Simulation summary

According to r2SCAN on r2SCAN+rVV10 geometries, a freestanding (010)-oriented Hf0.5Zr0.5O2 thin film 6 cation layers thick, cut from the ferroelectric orthorhombic Pca2_1 phase (polar axis c, Hf and Zr in alternate planes, with 1 H2O taken up on each face per 27 Å² cell) (remark: not checked against measurements; sensitive to the arrangement of H) has a magnitude of the vacuum-level offset between the two faces of 0.01 eV.